Computed values

Task: estimate the DFT (PBEsol) result for NaScAsH (P6_3mc) (lattice parameters set to NaAlAsH values).
Answer: mean nearest-neighbour distance 2.181 angstrom and average Sc-site bond length (first coordination sphere) 1.918 angstrom

Task: estimate the DFT (r2SCAN) result for Ba2ZnAg3Sn4 (P-4m2) (lattice parameters set to Ba2MgAg3Sn4 values).
Answer: mean nearest-neighbour distance 3.008 angstrom and mean distance d_avg of the 4 nearest atoms from the Zn site 2.821 angstrom

Q: What does DFT (r2SCAN) give for Cs2PtF6 (cesium hexafluoroplatinate(IV)) (P-3m1) (+1.5% shear, axes [1-100] and [11-20])?
A: The mean nearest-neighbour distance is 2.217 angstrom, the minimum distance from Pt to its nearest neighbors is 1.959 angstrom and the longest Pt–X distance (X = first-shell neighbor) is 1.960 angstrom.

Q: What does DFT (r2SCAN) give for Zr2Si (I4/mcm) (+2.4% uniaxial strain along [110], other dimensions held)?
A: The mean nearest-neighbour distance is 2.785 angstrom, the minimum distance from Zr to its nearest neighbors is 2.838 angstrom and the longest Zr–X distance (X = first-shell neighbor) is 3.618 angstrom.

Q: What does DFT (PBEsol) give for ZrTi2NiSi4 (Pm) (-3.6% (001) biaxial strain, out-of-plane dimension fixed)?
A: The mean nearest-neighbour distance is 2.347 angstrom, the minimum distance from Si to its nearest neighbors is 2.176 angstrom and the longest Si–X distance (X = first-shell neighbor) is 2.682 angstrom.

Q: What does DFT (r2SCAN) give for RbO3I (R3m) (on the lattice of KO3I) (remark: doubtful)?
A: The mean nearest-neighbour distance is 2.063 angstrom.

Task: estimate the DFT (r2SCAN) result for Rh4CuAl5 (P4/mmm) (+2.4% biaxial strain in the (001) plane, other dimensions held).
Answer: mean nearest-neighbour distance 2.615 angstrom, minimum distance from Rh to its nearest neighbors 2.611 angstrom and longest Rh–X distance (X = first-shell neighbor) 2.624 angstrom

Q: What does hybrid DFT (HSE06) give for PbHfS3 (R-3) (+1.5% shear strain between [11-20] and [0001])?
A: The mean nearest-neighbour distance is 2.577 angstrom, the minimum distance from S to its nearest neighbors is 2.511 angstrom and the longest S–X distance (X = first-shell neighbor) is 2.576 angstrom.

Task: estimate the rev-vdW-DF2 result for BiNb2Te3 (P-3m1) (on the lattice of BiSb2Te3) (remark: doubtful: a control may not isolate what it is meant to, or may not be quite as described).
Answer: mean nearest-neighbour distance 2.847 angstrom and average Nb-site bond length (first coordination sphere) 2.751 angstrom

Q: What does DFT (PBEsol) give for MgFeIr (Imma) (90° spiral magnetic order)?
A: The mean nearest-neighbour distance is 2.570 angstrom.

Q: What does DFT (r2SCAN) give for NiPt (Amm2) (+1% [001] uniaxial strain, lateral dimensions fixed)?
A: The mean nearest-neighbour distance is 2.585 angstrom, the minimum distance from Pt to its nearest neighbors is 2.564 angstrom and the longest Pt–X distance (X = first-shell neighbor) is 2.840 angstrom.

Task: estimate the r²SCAN+D3(BJ) result for Hf3S2Se2Te2 (P3m1) (+1.8% shear, axes [1-100] and [0001]).
Answer: mean nearest-neighbour distance 2.652 angstrom, minimum distance from Hf to its nearest neighbors 2.529 angstrom and longest Hf–X distance (X = first-shell neighbor) 2.866 angstrom

Q: What does DFT (r2SCAN) give for TiSnPt2S8 (C2/m) (+1.6% [001] uniaxial strain, lateral dimensions fixed)?
A: The mean nearest-neighbour distance is 2.419 angstrom, the minimum distance from Pt to its nearest neighbors is 2.391 angstrom and the longest Pt–X distance (X = first-shell neighbor) is 2.412 angstrom.

Q: What does DFT (r2SCAN) give for MgLa2SnO6 (R-3) (on the lattice of MgLa2VO6)?
A: The mean nearest-neighbour distance is 2.061 angstrom and the mean distance d_avg of the 6 nearest atoms from the Sn site is 2.013 angstrom.

Q: What does DFT (r2SCAN) give for α-boron oxide (P3_121) (+3% [0001] uniaxial strain, lateral dimensions fixed)?
A: The mean nearest-neighbour distance is 1.368 angstrom, the minimum distance from B to its nearest neighbors is 1.365 angstrom and the longest B–X distance (X = first-shell neighbor) is 1.374 angstrom.

Task: estimate the hybrid DFT (HSE06) result for YP5 (yttrium pentaphosphide) (P2_1/m) (+3% [100] uniaxial strain, lateral dimensions fixed).
Answer: mean nearest-neighbour distance 2.297 angstrom, minimum distance from P to its nearest neighbors 2.159 angstrom and longest P–X distance (X = first-shell neighbor) 2.203 angstrom

Task: estimate the DFT (r2SCAN) result for Ag2ZnGa2S5 (Cm) (-1.5% (001) biaxial strain, out-of-plane dimension fixed).
Answer: mean nearest-neighbour distance 2.304 angstrom, minimum distance from Ag to its nearest neighbors 2.486 angstrom and longest Ag–X distance (X = first-shell neighbor) 2.533 angstrom

Task: estimate the DFT (r2SCAN) result for Ta2Ni5Pd5 (Pmmm) (-3% [010] uniaxial strain, lateral dimensions fixed).
Answer: mean nearest-neighbour distance 2.608 angstrom, minimum distance from Ta to its nearest neighbors 2.558 angstrom and longest Ta–X distance (X = first-shell neighbor) 2.674 angstrom

Task: estimate the DFT (PBEsol) result for HfFeCd4 (F-43m) (on the lattice of HfFeZn4).
Answer: mean nearest-neighbour distance 2.577 angstrom and mean distance d_avg of the 6 nearest atoms from the Cd site 2.441 angstrom

Q: What does DFT (r2SCAN) give for AgCdSbS4 (I-4) (lattice parameters set to AgCdPS4 values)?
A: The mean nearest-neighbour distance is 2.395 angstrom and the mean distance d_avg of the 4 nearest atoms from the Sb site is 2.349 angstrom.

Task: estimate the DFT (r2SCAN) result for PdIn2F5 (P4/mmm) (+2% (001) biaxial strain, out-of-plane dimension fixed).
Answer: mean nearest-neighbour distance 2.247 angstrom, minimum distance from F to its nearest neighbors 1.965 angstrom and longest F–X distance (X = first-shell neighbor) 2.118 angstrom

Task: estimate the DFT (PBEsol) result for MnPt3Co2 (Pm) (on the lattice of MnFe3Co2).
Answer: mean nearest-neighbour distance 2.394 angstrom and mean distance d_avg of the 8 nearest atoms from the Pt site 2.469 angstrom

Task: estimate the DFT (r2SCAN) result for SrMgNi2Si2 (P-3m1) (on the lattice of SrMgPt2Si2).
Answer: mean nearest-neighbour distance 2.573 angstrom and mean distance d_avg of the 7 nearest atoms from the Ni site 2.528 angstrom

Task: estimate the DFT (r2SCAN) result for Zr3Hf5Si8 (Pm) (lattice parameters set to Zr3Ti5Si8 values).
Answer: mean nearest-neighbour distance 2.520 angstrom and mean distance d_avg of the 7 nearest atoms from the Hf site 2.686 angstrom